Pt in Fm-3m, step along [011] on the (100) surface, unreconstructed, one layer high, from the vicinal (5 -1 1) surface with terraces 6.9 Å wide by PBEsol => step relaxation energy per period (unrelaxed minus relaxed) 176 meV, total coordination deficit per step period relative to the terraces (r_cut = 3.32 Å) 1, step-edge repeat length 2.77 Å, height of the surface step 1.96 Å